First-principles data

PBE0-D3(BJ)/SMD//B3LYP-D4 run on aqueous reaction B(NH2)2(NHB(OH)(NH2)) + H3PO4 → B(NH2)3 + P(O)(OH)2(OB(OH)(NH2)), undissociated molecules at 1 mol/L in pure water, no explicit solvent (remark: checked against only a few measurements) finished: Gibbs free energy of reaction at 25 °C = -27.8 kJ/mol
r²SCAN run on Ge (germanium), N–O complex (N_Ge–O_i), net spin 1 μB at charge 0 and 0 μB at charge -1 finished: ΔQ (0/-1) = 3.60 amu^½ Å, maximum displacement of any atom between the q = 0 and q = -1 geometries = 0.37 angstrom
r2SCAN on r2SCAN+rVV10 geometries run on clean Ir(111) surface, W atom (bonded to 5 Cl, and to 3 Ir of the surface) of intact adsorbed WCl5, coverage 0.98 per nm² finished: net Bader charge of the tungsten atom in the ground state = 1.81 e, Bader charge of W with the core hole (hole charge included) = 1.38 e, local spin moment m_s(W) in the ground state = 0.65 μ_B, spin magnetic moment localised on the tungsten site with the core-level vacancy present = 0.74 μ_B, Bader electrons gained by the adsorbate upon core-hole creation (overestimates the charge transfer) = 1.20
one-shot HSE06 on r2SCAN+rVV10 orbitals and geometries run on a free-standing (111) film of 6 cation layers cut from polar orthorhombic (Pca21) Hf0.5Zr0.5O2, polar axis c, Hf and Zr in alternate planes, with 1 × (OH⁻ added on the positive face and H⁺ added on the negative face), doped with 2 Y for Hf and 1 O vacancy per 45 Å² cell, dopants in the outermost cation layer at the polarization's negative face (remark: the same calculation in r2SCAN+rVV10 missed its lab check; includes a lasting rearrangement of the host; the doped film is only metastable with the dopants in the middle) finished: segregation energy of Y dopants from mid-film sites (negative if energetically favourable) = -0.755 eV per Y
PBEsol at r2SCAN's lattice run on α-aluminum oxide, C–Mg complex (C_Al–Mg_Al), charge -1, C1 symmetry, local vibrational mode: the 2nd highest of 2 (remark: its lab check passed, but had no case like this) finished: harmonic frequency = 1042 cm^-1
r2SCAN ΔSCF on r2SCAN+rVV10 geometries run on (001) facet of monoclinic-phase HfO2, fluorinated to 7.6 bridging F per nm², F atom (bonded to C; one of 3 alike) of intact adsorbed CF4, coverage 0.95 per nm² (remark: its lab check passed, but had no case like this; one of several forms of this termination; the surface is metastable, as it has a lower form) finished: F 1s binding energy (referenced to the vacuum level of the adsorbate-free surface, calibrated to one measured line) = 695.14 eV
HSE06 (partly with r2SCAN force constants) + T-matrix and Boltzmann transport run on BN (boron nitride) (F-43m, no. 216), Fe at an interstitial site, charge -1, 1 unpaired electron, no free-carrier scattering, 1e20 defects/cm³ (remark: the same calculation in r2SCAN missed its lab check on dopants that give free carriers; the defect's scattering is probably a little low; leaves out scattering by the defect's spin or reorientation; from a small supercell, whose images affect the defect strongly) finished: mean phonon-defect scattering rate at 3 THz (force-constant perturbation only) = 0.70 ns⁻¹, mean phonon-defect scattering rate at 4 THz (force-constant perturbation only) = 2.7 ns⁻¹, mean phonon-defect scattering rate at 6 THz (force-constant perturbation only) = 58 ns⁻¹, mean phonon-defect scattering rate at 8 THz (force-constant perturbation only) = 110 ns⁻¹, mean phonon-defect scattering rate at 12 THz (force-constant perturbation only) = 210 ns⁻¹, mean phonon-defect scattering rate at 16 THz (force-constant perturbation only) = 210 ns⁻¹
r2SCAN on HSE06 geometries run on 3C-SiC (F-43m), interstitial Si, 3C polytype, charge +2, spin 1, about C3v symmetry, nucleus: Si with 4 C at 1.83 Å and 6 Si at 2.38 to 2.40 Å, part of the defect and with the most spin (remark: the ground state is unsure; the cell is far too small for this state) finished: ∫(ρ↑ − ρ↓) dV over the atom's Voronoi cell = 0.061 electrons